Calculated properties

Formula	Space group	System	Theory	Remark	Result	measured
SrY₂Al₉	R-3m, rhombohedral	neutral Al vacancy (site 1 of 3), 48-site supercell, all Δμ = 0 relative to the elemental phases	PBEsol	-	formation energy 1.42 eV	-
Cd2OSe	Cmc21	(100) surface, 3.7 Å film	r²SCAN	-	electron affinity 3.90 eV	-
LaAu₂ZnGa	I-4m2, tetragonal	-	r²SCAN	-	formation energy -0.67 eV/atom	-
Ga5PAs3Sb	Imm2	(010) surface, 4.0 Å film	HSE03	-	ionization potential 5.10 eV	-
FePt₂(001) surface	I4/mmm, tetragonal	d_slab = 17.0 Å	WC	doubtful: it includes the strain energy of another functional's geometry	surface energy 1.80 J/m2	-
Sr₃CoC₃PN₂	Pm, monoclinic	-	r2SCAN50	-	computed band gap 3.01 eV	-
Li2CaHfF8	I-4	Pb substituting for Li (site 2 of 2), 1 in 4	PBEsol	-	net spin moment of the cell 1 μB; largest spin moment on one atom 0.185 μB	-
Sc2FeCo3	R-3m	-	WC	-	density of states within about 0.4 eV of the Fermi level 1.027 states/eV per atom; spin polarisation near the Fermi level -36.36 %; largest spin moment on one atom 2.252 μB	-
Ca2Zn2As3	P-1	neutral As-on-Ca antisite (10-fold site), 28-atom cell	PBEsol+D3	-	computed gap between filled and empty levels 0.000 eV	-
AgCuSnTe₃	P2₁/m, monoclinic	neutral antisite Te on the Ag sublattice, 24-site supercell, all Δμ = 0 relative to the elemental phases	LDA	doubtful: it includes the strain energy of another functional's geometry	formation energy 0.18 eV	-
Ge2O3	R-3	sheet, 1 layer	HSE06	-	ionization potential 6.63 eV	-
RbK4CuSb2	R-3m	(10-10) surface, 8.5 Å film	r²SCAN	-	surface energy 0.38 J/m2	-
cuprite (Cu₂O)	-	Pt atom occupying a Cu lattice site, 1/16 substitution	HSE06	-	computed widest gap near the Fermi level 1.181 eV; computed gap between filled and empty levels 0.000 eV	undoped Cu2O (cuprite, Pn-3m): band gap = 2.17 eV
Hf₃RhPd₂Al₃(10-10) surface	P-62m, hexagonal	d_slab = 12.4 Å	HSE06	-	density of states within about 0.2 eV of the Fermi level 0.468 states/eV per atom	-
Hf₃Zn₂In	-	(101) slab, ~12 Å thick ({301} of the parent tetragonal lattice), outermost Zn replaced by Ag	HSE06	-	work function 3.88 eV	-
TiPd	P2₁/m, monoclinic	-	r²SCAN	-	formation energy -0.55 eV/atom	-
IrPdSi₂(010) surface	P2₁/m, monoclinic	d_slab = 7.0 Å	mBEEF	-	surface energy 1.99 J/m2	-
Mg₂RhBiO₆	R3, rhombohedral	Ti atom occupying a Rh lattice site, 1/4 substitution	r²SCAN	-	substitution energy -7.02 eV	-
spinel ZnGa2O4	Fd-3m	Co substituting for Zn, 1 in 4	HSE06	-	computed widest gap near the Fermi level 3.286 eV; computed gap between filled and empty levels 3.286 eV; net spin moment of the cell 3 μB; largest spin moment on one atom 2.619 μB	-
NiAs-type PtSn	-	-	WC	-	density of states within about 0.4 eV of the Fermi level 0.352 states/eV per atom	-
CrBr₂(001) surface	P4₂/mnm, tetragonal	d_slab = 5.6 Å	vdW-DF2	doubtful: it includes the strain energy of another functional's geometry	surface energy 0.46 J/m2	-
Ru₂CuO₆(100) surface	P4₂/mnm, tetragonal	d_slab = 6.7 Å	r²SCAN	-	work function 6.32 eV	-
Pb₄SnSSe₄(110) surface	C2/m, monoclinic	d_slab = 8.1 Å	HSE06	-	surface energy 0.31 J/m2	-
Mg₃Ir₂RhIn₃(10-10) surface	P-62m, hexagonal	d_slab = 13.2 Å	LDA	doubtful: it includes the strain energy of another functional's geometry	surface energy 1.51 J/m2	-
TiNb2Al2	P4/mbm	Mo substituting for Ti, 1 in 6	r²SCAN	-	lattice constant a 6.963 Å; lattice constant c 3.486 Å; mean distance from the doped site to its 14 nearest neighbours 3.042 Å; change in volume per atom -0.637 %	-
Y₃ScAg₂(101) surface	P4/mmm, tetragonal	d_slab = 13.6 Å	PBEsol	-	work function 3.44 eV	-
Sc₃Mn₂IrSn₃	Amm2, orthorhombic	-	PET-OMat-S (machine-learned potential)	-	elastic Debye temperature 294.6 K	-
Cd₃Se₂Te(010) surface	Cc, monoclinic	d_slab = 3.8 Å	mTASK	-	electron affinity 2.55 eV	-
BaNbP₂O₈	C2/m, monoclinic	neutral O vacancy (site 1 of 3), 36-atom supercell	r²SCAN	-	mean outward shift of the defect site's first shell of neighbours -0.470 Å; largest shift of a host atom 0.495 Å	-
ScCuGe	P-62m, hexagonal	In atom occupying a Ge lattice site (next to 6 Cu and 3 Sc), doped with 11.1% indium	HISS	-	density of states within about 0.4 eV of the Fermi level 0.167 states/eV per atom	-
Sc₂Zr₂N₃(001) surface	C2/m, monoclinic	d_slab = 5.4 Å	PBEsol	-	density of states within about 0.2 eV of the Fermi level 0.893 states/eV per atom	-
fluorite-type PtIn₂	-	Ta atom occupying an In lattice site, doped with 12.5% tantalum	r2SCAN-L	doubtful: the k-mesh, or the interpolation on it, may be too coarse	density of states within about 0.4 eV of the Fermi level 0.415 states/eV per atom	-